Simulation summary

formula	symmetry	functional	result
As2 In4 N1 P1	P4̄2m, No. 111	GGA-PBEsol	calculated energy band gap 0.00 eV
C1 N1 Ti3 W1	Amm2, No. 38	vdW-DF	V/N 13.1 A^3/atom
CaPbScIn	F-43m	optB88-vdW	V/N 26.7 A^3/atom
Al3 B1 N2 P2	Cm, No. 8	GGA-PBEsol	bulk elastic modulus 140 GPa